DFT results

compound  space group  case  functional  remark  result  measured
As2Te3  #12  under uniaxial strain of +0.8% in the [100] direction  PBE+D3(BJ)  -  unit-cell parameter a 14.19 Å; unit cell dimension b 4.030 Å; unit cell dimension c 9.707 Å; calculated density 6.409 g cm⁻³; mean nearest-neighbour distance 2.746 Å; shortest Te nearest-neighbour distance 2.682 Å  As2Te3 (C2/m): a = 14.4 Å (300 K, on the paper's own axes); unstrained As2Te3 (C2/m): density = 6 g/cm³ (300 K)
HgZnTe2  #115  (001) biaxial strain, ε = +1%  Stillinger-Weber (force field)  -  total energy per atom referenced to zero strain 1.235 meV atom⁻¹; average in-plane stress (σ_xx + σ_yy)/2 (tensile > 0) 0.633 GPa  -
CrAuO2  #166  constrained to the AgCrO2 lattice  WC  -  maximum atom-resolved spin moment 2.685 Bohr magnetons  -
Ru3TiO8  #71  (001) in-plane biaxial strain of +1.6%, no out-of-plane cell relaxation  LAK  -  DOS within ~0.4 eV of E_F 0.639 states/eV per atom  -
Bi2Se2Te  -  2D slab  DFT (r2SCAN)  -  mean nearest-neighbour distance 2.981 Å; thickness between the outermost atoms 7.110 Å; unit-cell parameter a 4.237 Å; mean bond length between the Bi site and its 6 nearest neighbours 3.027 Å  -
NiO  #166  ε = +3% along [11-20], all other strain components zero  DFT-PBEsol  -  mean nearest-neighbour distance 2.060 Å; shortest Ni nearest-neighbour distance 2.060 Å; longest Ni–X distance (X = first-shell neighbor) 2.091 Å  -
MoWPb2O8  #82  (100) biaxial strain, ε = +1.5%  DFT-PBE  doubtful  hole effective mass m_h* harmonically averaged over directions 1.601 m0  -
TiY3O6  #189  -  DFT (r2SCAN)  -  DOS within ~0.2 eV of E_F 0.401 states/eV per atom; spin polarization P close to the Fermi level 82.02 %; maximum atom-resolved spin moment 0.665 Bohr magnetons  -
zinc-blende SnGe  -  -  PBEsol+SOC  -  enthalpy of formation 0.03 eV/atom  -
Hf4SnGeSi2O16  P-4m2  +0.75% biaxial strain in the (001) plane  DFT-PBE  -  unit-cell parameter a 6.757 Å; unit cell dimension c 6.267 Å; calculated density 7.066 g cm⁻³; mean nearest-neighbour distance 1.813 Å; shortest Si nearest-neighbour distance 1.651 Å; longest Si–X distance (X = first-shell neighbor) 1.659 Å  -
PtHfSe4  #10  -  PBE+D3(BJ)  -  shortest Se nearest-neighbour distance 2.545 Å; longest Se–X distance (X = first-shell neighbor) 2.669 Å  -
GdCoAgB2  I-4m2  at 16 GPa  PET-OMat-S (machine-learned potential)  -  cell volume per atom 11.9 Å³ per atom  -